Simulation summary

[the RPA on the rivals' mixture (on r2SCAN's orbitals)] BiAlO3 [Cc, No. 9]: RPA energy relative to competing phases = 73 meV/atom